Simulation summary

[r2SCAN] trigonal KGeSiH (space group No. 156): D_calc = 2.84 g/cm^3, E_compound − E_competing phases = 0 meV atom⁻¹, cohesive energy = 3.12 eV per atom